According to PET-OMat-S (machine-learned potential), Ti<sub>4</sub>FeRh [P4/mmm, #123] has a ΔE<sub>f</sub> of -0.43 eV per atom. According to r2SCAN meta-GGA, Hf<sub>6</sub>NiBi<sub>2</sub> [P-62m, #189] has a ΔE<sub>f</sub> of -0.31 eV per atom.